{"formula": "Al(CH₃)₂* + MoF₆* → Al(CH₃)₂F* + MoF₅* on Mo(110)", "xc": "RPBE//rev-vdW-DF2", "remark": "an adsorbed state has a lower form, perhaps behind a barrier; only an estimate, as no saddle converged; the top lies below the separated reactants or products", "activation barrier with respect to the separately adsorbed reactants [eV]": -0.02}
{"formula": "AlH3(N(CH3)3) adsorbed on Al-terminated γ-TiAl(110)", "xc": "r2SCAN+rVV10//rev-vdW-DF2", "remark": "the same calculation in rev-vdW-DF2 missed its lab check; the slab's lower magnetic state isn't used", "chemisorption or physisorption energy (negative if bound) [eV]": -2.16, "ΔE_form (ref. Al(s), CH₄(g), NH₃(g), H₂(g)) [eV]": 0.77}
{"formula": "gaseous BEt3", "case": "name: triethylborane", "xc": "ωB97M-V without VV10//ωB97X-D3(BJ)", "remark": "not checked against measurements", "isotropic static electronic polarizability [Å^3]": 13.4}
{"formula": "dissociation of adsorbed CH₂CCHC into adsorbed CH₂CCC and H on the Co/Si-terminated CoSi(100) surface", "xc": "RPBE//rev-vdW-DF2", "activation barrier relative to the adsorbed reactant [eV]": 1.36}
{"formula": "Ta-site Re in amorphous Ru₅₀Ta₅₀", "case": "arithmetic mean over sites", "xc": "RPBE on r2SCAN geometries", "remark": "not checked against measurements; a learned potential made the glass; only 1 site gave a value; sites were chosen for an easy hop of the host's atom", "E_bind to an adjacent Ta vacancy (> 0 for attraction) [eV]": -0.04}
{"formula": "the reaction CH3C(O)2CHC(CH3)O* + O* → CH3C(O)2CHC(CH2)O* + OH* on Rh(211)", "xc": "RPBE//rev-vdW-DF2", "activation barrier with respect to the separately adsorbed reactants [eV]": 1.02}
{"formula": "one Co atom on free-standing monolayer 1H-NbS2 with one S vacancy in the upper face", "xc": "rev-vdW-DF2", "remark": "not checked against measurements; a trap on the path costs more to leave; assumes that the spin changes freely", "through-layer migration barrier for an atom landing on the upper face, relative to its landing site [eV]": 0.99, "crossing barrier from the lower face to the upper face, with the landed adatom as initial state [eV]": 1.62}
{"formula": "gas-phase reaction Ag(hfac)(NH3) → Ag(hfac) + NH3", "case": "hfac: hexafluoroacetylacetonato", "xc": "a collision-limit estimate on ωB97M-V//PBE0-D3(BJ)", "remark": "not checked against measurements", "log10 of an upper bound on the high-pressure rate constant in s⁻¹ at 200 °C": 5.7, "log10 of an upper bound on the high-pressure rate constant in s⁻¹ at 300 °C": 7.6, "log10 of an upper bound on the high-pressure rate constant in s⁻¹ at 400 °C": 9.0}
{"formula": "HfO2/SiO2 on Si(110)", "case": "O vacancy (charge 0; 2.5 Å into the amorphous SiO2 from the Si/SiO2 interface at the channel's upper face; nearest its centre are Si at 1.3 Å, Si at 1.3 Å and O at 2.0 Å) in a stack", "xc": "PBEsol on HSE06 geometries", "remark": "atoms' shifts narrowly missed their lab check; one small model of the interface", "defect-induced Hf 4f BE shift in the initial-state approximation (one atom, 3.7 Å from the defect center) [eV]": 0.10, "defect-induced Si 2p core-level binding energy shift (initial-state approximation, single atom at 3.8 Å from the defect centre, lower-valued of 2 groups there) [eV]": -0.07, "defect-induced initial-state Si 2p binding-energy shift for one atom 3.8 Å from the defect center (higher-valued of 2 site types at that distance) [eV]": 0.01, "defect-induced O 1s BE shift in the initial-state approximation (one atom, 3.8 Å from the defect center) [eV]": -0.02}
{"formula": "rutile-type TiO₂ with 1 substitutional Mg on the Ti sublattice and 1 vacancy on the O sublattice per 8-formula-unit cell", "case": "(101) layer lattice-matched by strain to RuO₂, lowest in energy of the arrangements tried, space group P1, parent rutile cell axes, single domain under constant strain at 0 K", "xc": "LDA", "remark": "the same calculation in r2SCAN+rVV10 missed its lab check; for one orientation of the dopants; r2SCAN+rVV10 missed a lab check of how strain shifts anatase's soft mode; undoped rutile TiO2 comes out much too soft", "out-of-plane induced polarization at 1 MV/cm (softer sense) [μC/cm²]": 6.16, "stored energy density at an out-of-plane field of 1 MV/cm in the softer direction [J/cm³]": 3.07}
{"formula": "reaction CO(g) → 1/2 C(s) + 1/2 CO2(g)", "xc": "r2SCAN+rVV10//rev-vdW-DF2", "remark": "not checked against measurements", "ZPE-uncorrected reaction energy (electronic energies only) [eV]": -1.33, "reaction Gibbs energy at 200 °C with all gaseous species at partial pressures of 1 bar [eV]": -0.83, "reaction Gibbs energy at 300 °C with all gaseous species at partial pressures of 1 bar [eV]": -0.73, "reaction Gibbs energy at 400 °C with all gaseous species at partial pressures of 1 bar [eV]": -0.64}
{"formula": "transition state (TS) of WCl₅(g) + cyclo[OSiH₂OSiH₂OSiH₂](g) → W(OSiH₂OSiH₂OSiH₂Cl)Cl₄(g)", "case": "doublet path; second reactant: a molecular model of a siloxane ring of three Si; surface modeled: silica", "xc": "ωB97X-D3(BJ)", "modulus of the imaginary frequency ω‡ [cm⁻¹]": 161, "Hirshfeld partial charge summed over the first reactant's atoms [e]": 0.01, "net spin population on the first reactant fragment": 0.99}
{"formula": "otherwise H-terminated 4H-SiC(11-20)", "case": "reaction SiH2(g) → SiH2* (addition to dangling bonds; the Si atom bridges the two sites) at two bonded surface atoms (bare Si and bare C), 1.07 nm² simulation cell", "xc": "HSE06-D3(BJ)//r2SCAN+rVV10", "remark": "not checked against measurements; a structure isn't fully relaxed", "E(product) − E(separated reactants) [eV]": -3.64}
{"formula": "the aqueous equilibrium [VCl(H2O)5]²⁺ + Cl⁻ ⇌ [VCl2(H2O)4]⁺ + H2O", "xc": "PBE0-D3(BJ)/SMD//B3LYP-D4 with 12 explicit outer waters", "remark": "the same calculation in ωB97M-V/SMD missed its lab check; the method's mean absolute error on like measurements is 2.2 log units", "log10 of the association constant at 25 °C": -2.2}
{"formula": "amorphous SiO₂ with 4.1 OH/nm²", "case": "reaction [C2H5O]* + MoCl5 → Cl* + [C2H5O]MoCl4 at a full inhibitor layer of ethanol (bound by EtOH + OH* → C2H5O* + H2O; 3.4 per nm²), 1.45 nm² surface unit cell, gas-phase pressure of 10 Pa", "xc": "transition-state theory on rev-vdW-DF2//r2SCAN+rVV10", "remark": "not checked against measurements; one patch of a glass that a learned potential made; the slab has a lower form; with estimated vibrations", "log10 of the site-normalized net reaction rate in s⁻¹ at 250 °C, with competing channels neglected": -7.1, "log10 of the site-normalized net reaction rate in s⁻¹ at 400 °C, with competing channels neglected": -5.9, "log10 of the site-normalized net reaction rate in s⁻¹ at 550 °C, with competing channels neglected": -5.1}
{"formula": "Cu(111) with 1.1×10¹⁴ cm⁻² Cl adsorbed on the terrace", "case": "etch step *CuCl + *Cl → CuCl2(g) (the Cu is an adatom, and takes Cl from the terrace), in-plane supercell area: 0.88 nm2", "xc": "r2SCAN+rVV10", "remark": "the saddle may be that of another motion", "Bader charge of the reacting Cl atom at the transition state [e]": -0.56}